ordered AlAs0.5Sb0.5 [R3m, No. 160]; LDA; heat of formation: -0.3 eV per atom
AgLiCaS2 [I-4m2, No. 119]; PW91 (remark: doubtful: it includes the strain energy of another functional's geometry); heat of formation: -0.8 eV per atom
TiBiO3 [R-3, No. 148]; PBE+D3(BJ); heat of formation: -2.1 eV per atom
ordered AlP0.5As0.5 [Ima2, No. 46]; PBE (remark: doubtful: it includes the strain energy of another functional's geometry); heat of formation: -0.6 eV per atom
InGaAl2O6 [Cm, No. 8]; RPBE (remark: doubtful: it includes the strain energy of another functional's geometry); heat of formation: -2.1 eV per atom
IrCoNiSi6 [Imm2, No. 44]; r²SCAN (remark: doubtful: it includes the strain energy of another functional's geometry); heat of formation: -0.5 eV per atom
PbAl2TiO6 [I-42m, No. 121]; MACE-MPA-0 (machine-learned potential); heat of formation: -2.5 eV per atom
Mg4PBr5 [P-62m]; PBE; heat of formation: -1.2 eV per atom
FePtPdNi [Pmmm, No. 47]; vdW-DF-cx; heat of formation: -0.1 eV per atom
ZrSSe [C2/m, No. 12]; PBE (remark: doubtful: it includes the strain energy of another functional's geometry); heat of formation: -1.5 eV per atom
NiAuAg6In4 [Cm, No. 8]; LDA; heat of formation: 0.0 eV per atom
La2PN [P4/mmm]; PBE; heat of formation: -1.2 eV per atom